DFT results

the reaction WOCl4* + Si* → WOCl3* + SiCl* on Si-terminated tetragonal WSi2(112) precovered with 14.5 Si per nm², 1.24 nm² cell | harmonic transition-state theory on RPBE//rev-vdW-DF2 (remark: the surface itself rearranges; the layer rearranges into a lower form than its reference; the search may have missed a lower arrangement of the layer; only an estimate, as no saddle converged) | log10 of the forward rate coefficient in s⁻¹ per surface site at 200 °C, for unit coverages of the reactants: 6.3 | log10 of the forward rate coefficient in s⁻¹ per surface site at 300 °C, for unit coverages of the reactants: 7.6 | log10 of the forward rate coefficient in s⁻¹ per surface site at 400 °C, for unit coverages of the reactants: 8.5 | lg(k_rev/s⁻¹) at 300 °C, site-normalised, unit coverages: -4.9
α-cristobalite SiO2(101) with 4.9 single silanols per nm², Hf atom (in C2H7Cl2HfN2; bonded to 2 N and 2 Cl, and to 2 O of the surface) of the adsorbed product of the step O-HfCl3* + Me2NNH2 → O-HfCl2(NHNMe2)* + HCl (earlier: HfCl4 binds at O-H and loses Cl as HCl), coverage 0.61 per nm² | r2SCAN ΔSCF on r2SCAN+rVV10 geometries (remark: not checked against measurements; the product may have lower forms; less sure for a transition metal in a compound) | Hf 4f7/2 binding energy shift relative to Hf bonded to 4 Cl in gas-phase HfCl4: -1.93 eV | initial-state part of BE(Hf 4f7/2) − BE(4f7/2 of Hf bonded to 4 Cl in HfCl4 gas): -1.24 eV | final-state contribution to the Hf 4f7/2 core-level shift relative to Hf bonded to 4 Cl in gas-phase HfCl4: -0.69 eV
diffusion of the pair of substitutional S and a vacancy on Co sites along the coincidence interface of Si-terminated CoSi2(111) with Ta-terminated WC-type TaN(0001), matched at 7:12 surface cells, rotated by 10.9°, TaN strained by -2.2% and -2.2% | RPBE (remark: the same calculation in r2SCAN missed its lab check; an idealized interface; the defect's lowest form includes an antisite, and might come apart) | energy change on moving the defect from bulk CoSi2 to the boundary (negative if energetically favourable): -1.24 eV
HCHO(ads) → HCO(ads) + H(ads) on Ru(0001) with 1.3 nm⁻² of preadsorbed 2,3-dimethylbutadiene, 1.59 nm² cell, dmbd: 2,3-dimethylbutadiene | optB88-vdW//rev-vdW-DF2 (remark: the same calculation in rev-vdW-DF2 missed its lab check on clean surfaces' barriers; any barrier to entering the layer is left out) | transition-state level on the energy profile, with the gas-phase reactant as zero: -1.22 eV
reaction Rh(cod)(Cp)* → Rh(cyclo[CCHCHCHCH])(cod)* + H* on Rh(211) precovered with 11.2 H per nm², 1.78 nm² cell, cod: 1,5-cyclooctadiene | harmonic transition-state theory on r2SCAN+rVV10//rev-vdW-DF2 (remark: the same calculation in rev-vdW-DF2 missed its lab check on clean surfaces' barriers; an adsorbate's ring lies on the surface, and has nearly left its metal; the slab's lower magnetic state isn't used; may be too fast, as any rise to the separated fragments isn't counted) | base-10 logarithm of the forward reaction rate constant in s⁻¹ at 200 °C: 3.0 | base-10 logarithm of the forward reaction rate constant in s⁻¹ at 300 °C: 4.7 | base-10 logarithm of the forward reaction rate constant in s⁻¹ at 400 °C: 5.9
amorphous gallium zinc oxide with an atomic Ga:Zn ratio of 1:1, O atom (bonded to 2 Ga and 1 Zn; 3.90 Å from the defect) at interstitial H (charge +1; as a hydroxyl; nearest metals Ga at 2.4 Å, Ga at 2.5 Å, Zn at 2.8 Å, Zn at 2.8 Å and Ga at 3.0 Å) | r2SCAN (remark: such values missed their lab check; a learned potential made the glass) | nuclear quadrupole coupling constant C_Q of ¹⁷O: 4.09 MHz | quadrupolar asymmetry parameter η_Q: 0.68
amorphous Ga-Zn oxide (Ga:Zn = 2:1), Zn atom (bonded to 4 O; 2.52 Å from the defect) at interstitial H (charge -1; as a hydroxyl; nearest metals Ga at 2.5 Å, Zn at 2.5 Å, Zn at 2.5 Å, Zn at 2.6 Å and Ga at 2.7 Å) | HSE06 on r2SCAN geometries (remark: such values missed their lab check; a learned potential made the glass; metals trap two of the electrons; includes a lasting rearrangement of the glass) | C_Q(⁶⁷Zn): 22.6 MHz
bixbyite In2O3 (Ia-3), Zn on In's site, C2-symmetric In site, neutral, 1 unpaired electron, 1e20 defects/cm³ | r2SCAN + T-matrix and Boltzmann transport (remark: this method missed its lab check; leaves out scattering by the defect's spin or reorientation; the change in the bonds probably reaches beyond the atoms calculated; sensitive to a small gap between the defect's levels) | lattice thermal conductivity (LTC) at T = 200 K: 20.5 W/m·K | lattice thermal conductivity (LTC) at T = 400 K: 9.15 W/m·K | lattice thermal conductivity (LTC) at T = 600 K: 6.14 W/m·K
Ga7AlAs8 (F-43m), tungsten incorporated on the aluminum sublattice (WAl), ordered phase of the alloy | DD-RSH-CAM | ZPL (h⁺ capture at q = 0): 0.95 eV | Franck–Condon shift for hole capture at charge 0: 0.18 eV | mean phonon energy of the q → q + 1 hole-capture transition with q = 0: 22 meV | S (Huang–Rhys, lower bound) for h⁺ capture at q = 0: 8.3 | ΔE_b (classical, nonradiative hole capture, q = 0): 0.83 eV | emission peak energy for radiative hole capture in charge state 0: 0.77 eV
amorphous indium gallium oxide with an atomic In:Ga ratio of 1:5, O atom (bonded to 2 In and 1 Ga; 3.15 Å from the defect) at an O vacancy (charge 0; the missing O was bonded to 3 Ga; nearest metals Ga at 1.5 Å, Ga at 1.8 Å, Ga at 2.4 Å, Ga at 2.9 Å and In at 3.6 Å) | LAK on r2SCAN geometries (remark: such values missed their lab check; a learned potential made the glass) | nuclear quadrupole coupling constant C_Q of ¹⁷O: 4.13 MHz
amorphous indium zinc oxide with an atomic In:Zn ratio of 1:2, Zn atom (bonded to 4 O; to 3 O without the defect; 4.00 Å from the defect) at an O vacancy (charge +2; the missing O was bonded to 2 In and 2 Zn; nearest metals In at 2.4 Å, Zn at 2.5 Å, Zn at 2.7 Å, In at 2.8 Å and Zn at 2.9 Å) | r2SCAN (remark: such values missed their lab check; a learned potential made the glass; includes a lasting rearrangement of the glass; the sign means little, as η is near 1) | C_Q(⁶⁷Zn): 25.4 MHz | quadrupolar asymmetry parameter η_Q: 0.94
gas-phase dissociation In(OH)(Me-amd)2⁺ → In(OH)(Me-amd)⁺ + Me-amd, Me-amd: N,N'-dimethylacetamidinato | ωB97M-V//ωB97X-D3(BJ) (remark: not checked against measurements) | ΔE of dissociation at 0 K: 2.40 eV